[r2SCAN + SOC] Ag1 Ba3 Nb1 S6 (space group #167): valence spin splitting = 0.00 meV, valence spin splitting coefficient α = 0.00 eV Å, conduction spin splitting = 0.00 meV, conduction spin splitting coefficient α = 0.00 eV Å
[r2SCAN + SOC] As1 Ca6 N1 P2 (space group #14): valence spin splitting = 0.00 meV, valence spin splitting coefficient α = 0.00 eV Å, conduction spin splitting = 0.00 meV, conduction spin splitting coefficient α = 0.00 eV Å